Simulation summary

SrNi2Ge (R-3m) / r2SCAN meta-GGA / ΔEf: -0.41 eV atom⁻¹
rhombohedral K2EuBe2F8 (No. 166) / r2SCAN meta-GGA / ΔEf: -3.56 eV atom⁻¹
rhombohedral CaFeSn(PO4)3 (No. 161) / r2SCAN+U / ΔEf: -2.50 eV atom⁻¹
hexagonal Sc3Ni11Si4 (No. 194) / r2SCAN meta-GGA / ΔEf: -0.59 eV atom⁻¹
orthorhombic PtSO4 (platinum(II) sulfate) (No. 23) / r2SCAN+rVV10 / ΔEf: -0.90 eV atom⁻¹
cubic Na6AgBr8 (No. 225) / r2SCAN+rVV10 / ΔEf: -1.48 eV atom⁻¹
CuGa5S8 (C2) / r2SCAN meta-GGA / ΔEf: -0.79 eV atom⁻¹
orthorhombic Pt2Cu3Ga8 (No. 65) / r2SCAN meta-GGA / ΔEf: -0.30 eV atom⁻¹
monoclinic K3YNp2Te6 (No. 12) / r2SCAN+rVV10 / ΔEf: -1.51 eV atom⁻¹
C9H13ClN2O5 (P-1) / r2SCAN+rVV10 / ΔEf: -0.21 eV atom⁻¹
cubic Sr2InVO6 (No. 225) / r2SCAN meta-GGA / ΔEf: -2.69 eV atom⁻¹
C2H7N7 (Pnma) / r2SCAN+rVV10 / ΔEf: -0.05 eV atom⁻¹
orthorhombic LiPtInO4 (No. 74) / r2SCAN meta-GGA / ΔEf: -1.43 eV atom⁻¹
orthorhombic ordered Hf1.5Zr0.5Ge (No. 42) / r2SCAN meta-GGA / ΔEf: -0.74 eV atom⁻¹
Sc2Pt2In3Ga (Cm) / r2SCAN meta-GGA / ΔEf: -0.80 eV atom⁻¹
Ni2TeSe (Cm) / r2SCAN meta-GGA / ΔEf: -0.20 eV atom⁻¹
orthorhombic LiPbCrO4 (No. 74) / r2SCAN+U / ΔEf: -1.80 eV atom⁻¹
triclinic C6H11N7O4 (No. 2) / r2SCAN+rVV10 / ΔEf: -0.52 eV atom⁻¹
triclinic C26H22N6 (No. 2) / r2SCAN+rVV10 / ΔEf: 0.01 eV atom⁻¹
monoclinic PdGa2Br6Cl2 (No. 12) / r2SCAN+rVV10 / ΔEf: -0.88 eV atom⁻¹
rhombohedral Na3TaSeS3 (No. 160) / r2SCAN+rVV10 / ΔEf: -1.19 eV atom⁻¹
triclinic CaFe2NpO6 (No. 1) / r2SCAN+U / ΔEf: -2.46 eV atom⁻¹
monoclinic NiP4O12 (No. 15) / r2SCAN+U / ΔEf: -1.98 eV atom⁻¹
cubic Mn2RhZn (No. 216) / r2SCAN meta-GGA / ΔEf: -0.32 eV atom⁻¹
orthorhombic Ce2SiO4Te (No. 57) / r2SCAN+U / ΔEf: -3.28 eV atom⁻¹
Zr4CoC2 (Cmcm) / r2SCAN meta-GGA / ΔEf: -0.64 eV atom⁻¹
orthorhombic Ba2ScSnTe5 (No. 36) / r2SCAN+rVV10 / ΔEf: -1.37 eV atom⁻¹
orthorhombic CaCu5Si2 (No. 71) / r2SCAN meta-GGA / ΔEf: -0.21 eV atom⁻¹
tetragonal ScZr8 (No. 139) / r2SCAN meta-GGA / ΔEf: 0.07 eV atom⁻¹
AuBe5-type ZrCu5 / r2SCAN meta-GGA / ΔEf: -0.14 eV atom⁻¹
Na2CuSnSe4 (I-4) / r2SCAN+rVV10 / ΔEf: -0.70 eV atom⁻¹
trigonal Cu3As (copper(I) arsenide) (No. 164) / r2SCAN meta-GGA / ΔEf: 0.06 eV atom⁻¹; vs experiment: Cu3As (phase not stated): formation enthalpy = -2.8 kcal/mol, or -0.0304 eV/atom (298 K)